HSE06 ΔSCF on r²SCAN geometries run on amorphous InGaZnO4 quenched at 270 K/ps, Zn atom (neighbours O at 1.93, 1.94, 1.98 and 2.02 Å; nearest metal In at 2.93 Å; 3.76 Å from the defect) at an O vacancy (charge +2; the missing O was bonded to 2 In and 2 Zn; nearest metals Zn at 1.6 Å, Zn at 1.9 Å, In at 2.5 Å, In at 2.6 Å and Ga at 3.0 Å) (remark: not checked against measurements; a learned potential made the glass; includes a lasting rearrangement of the glass; without the cell's charged background, about 0.2 eV higher per unit of positive charge) finished: core-electron binding energy shift ΔCEBE of Zn 2p from the Zn mean in the defect-free film = -0.33 eV